formula; functional; grain boundary specific resistivity [fΩ m²]
a Σ3(111) grain boundary in Cu with S in hole 1; LDA (SIESTA, on a learned potential's structure, single-ζ); 1.346